[PBEsol] zinc-blende ScN, substitutional Pb impurity at the Sc site, 1 in 16: substitution energy E_sub = 5.48 eV
[PW91] Bi2AuAgK4 (C2/m): calculated electronic band gap = 0.82 eV
[PBE] ZnSiN2 (R3m): calculated minimum direct band gap = 0.677 eV
[PBE] MoN (P6_3/mmc), substitutional W impurity at the Mo site (site 1 of 2), 25% W: DOS near EF (about ±0.4 eV) = 0.399 states/eV per atom
[PBE0@PBE] Cd2SeTe (P3m1), (11-20) face, 8.9 Å film: conduction band minimum below the vacuum level = 3.49 eV
[LDA+SOC] Sb, (0001) film, about 7 Å thick (remark: doubtful): DOS near EF (about ±0.2 eV) = 0.112 states/eV per atom
[PBEsol] Cs2BrI (P4/mmm), (110) face, 12.4 Å film: surface energy γ = 0.14 J/m^2
[PBEsol] IrPtGeSi (Pmn21): E_f = -0.62 eV per atom